crystal & functional & remark & result \\
\hline
Σ73 (1 1 12)[1-10] symmetric tilt grain boundary in bcc W & DFT (PBEsol) & the same calculation in r2SCAN missed its lab check; may depend on the cell's size & grain-boundary energy, γ$_{GB}$ 2.061 J m⁻² \\
FCC Cu symmetric tilt grain boundary (Σ29, tilt axis [001], plane (520)) & DFT (PBEsol) & the same calculation in r2SCAN missed its lab check & grain-boundary energy, γ$_{GB}$ 1.105 J m⁻² \\
(111)[1-10] symmetric tilt grain boundary in θ-CuAl2 & r2SCAN meta-GGA & not checked against measurements; may include another fault beside the boundary; a lower structure may exist & grain-boundary energy γ$_{GB}$ 0.449 J m⁻²; ΔV/A 0.04 angstrom \\
CsCl-type RhAl with a Σ33 (441)[1$\bar{1}$0] symmetric tilt grain boundary & RPBE & not checked against measurements & grain-boundary energy, γ$_{GB}$ 1.367 J m⁻² \\
the Σ9 (221)[1-10] symmetric tilt grain boundary in L12 Al3Sc & r2SCAN meta-GGA & not checked against measurements & grain-boundary energy γ$_{GB}$ 0.931 J m⁻²; ΔV/A 0.35 angstrom \\
the Σ9 (11 11 -1)/(-1-11)[1-10] asymmetric tilt grain boundary in fcc Ir & RPBE & the same calculation in r2SCAN missed its lab check & grain-boundary energy, γ$_{GB}$ 1.368 J m⁻² \\
hcp Hf (20$\bar{2}$3)[1$\bar{2}$10] symmetric tilt grain boundary & RPBE & the same calculation in r2SCAN missed its lab check & grain-boundary energy, γ$_{GB}$ 0.727 J m⁻² \\
the asymmetric 44.4° grain boundary (1 -11 5)/(-1 -1 1) (Σ21) in CsCl-type IrAl & RPBE & not checked against measurements & grain-boundary energy γ$_{GB}$ 1.31 J m⁻² \\
[001] asymmetric tilt Σ5 (430)/(100) GB of fcc-Rh & RPBE & the same calculation in r2SCAN missed its lab check & grain-boundary energy, γ$_{GB}$ 1.441 J m⁻² \\
Σ59 (7-13)[11-2] symmetric tilt grain boundary in fluorite CoSi2 & RPBE & not checked against measurements; may include another fault beside the boundary; a lower structure may exist & grain-boundary energy, γ$_{GB}$ 0.990 J m⁻² \\
the Σ59 (7-13)[11-2] symmetric tilt grain boundary in diamond-cubic Ge & HSE06 hybrid DFT & not checked against measurements & grain-boundary energy, γ$_{GB}$ 0.634 J m⁻² \\
Σ77 (8-23)[11-2] symmetric tilt grain boundary in diamond-cubic Si & r2SCAN meta-GGA & not checked against measurements & grain-boundary energy, γ$_{GB}$ 0.787 J m⁻²; ΔV/A 0.25 angstrom \\
Σ59 (7-13)[11-2] symmetric tilt grain boundary in diamond-cubic C & r2SCAN meta-GGA & not checked against measurements & grain-boundary energy, γ$_{GB}$ 4.537 J m⁻²; ΔV/A 0.23 angstrom \\
(30$\bar{3}$4) twin grain boundary in WC-structured MoP & r2SCAN meta-GGA & not checked against measurements & grain-boundary energy γ$_{GB}$ 1.488 J m⁻²; ΔV/A 0.18 angstrom \\
the asymmetric 35.4° grain boundary (1 -4 1)/(-11 -4 5) (Σ27) in bcc Nb & RPBE & not checked against measurements; may depend on the cell's size & grain-boundary energy γ$_{GB}$ 1.08 J m⁻² \\
Σ21 (4-21)[11-2] symmetric tilt grain boundary in bcc Ta & RPBE & the same calculation in r2SCAN missed its lab check & grain-boundary energy, γ$_{GB}$ 1.367 J m⁻² \\
Σ3 (11 11 $\bar{7}$)/($\bar{1}$ $\bar{1}$ 17)[1$\bar{1}$0] ATGB in fcc Al & DFT (PBEsol) & the same calculation in r2SCAN missed its lab check; a lower structure may exist & grain-boundary energy, γ$_{GB}$ 0.387 J m⁻² \\
the (22-47)[1-100] symmetric tilt grain boundary in hcp Ru & r2SCAN meta-GGA & this method missed its lab check & grain-boundary energy γ$_{GB}$ 2.109 J m⁻²; ΔV/A 0.32 angstrom \\
Σ19 (532)[-111] symmetric tilt grain boundary in rock-salt MgO & r2SCAN meta-GGA & not checked against measurements & grain-boundary energy, γ$_{GB}$ 2.684 J m⁻²; ΔV/A 0.73 angstrom \\
asymmetric 82° (2 $\bar{1}$ $\bar{3}$)/($\bar{3}$ 1 $\bar{1}$6) bicrystal boundary in Ru$_{2}$Al$_{3}$ (Os$_{2}$Al$_{3}$ prototype) & DFT (PBEsol) & not checked against measurements & grain-boundary energy γ$_{GB}$ 1.64 J m⁻² \\
(107)[010] symmetrical tilt grain boundary in C11b WSi$_{2}$ & DFT (PBEsol) & not checked against measurements & grain-boundary energy, γ$_{GB}$ 2.290 J m⁻² \\
(323) twin grain boundary of β-Sn & DFT (PBEsol) & the same calculation in r2SCAN missed its lab check; a lower structure may exist; may depend on the cell's size; the boundary is a wide layer; sensitive to the k-points & grain-boundary energy, γ$_{GB}$ 0.354 J m⁻² \\
the (120) twin boundary in MnP-type NiSi & r2SCAN meta-GGA & not checked against measurements & grain-boundary energy γ$_{GB}$ 1.195 J m⁻²; ΔV/A 0.03 angstrom \\
(10$\bar{1}$1) twin boundary of WC-structured TaN & RPBE & not checked against measurements & grain-boundary energy, γ$_{GB}$ 1.386 J m⁻² \\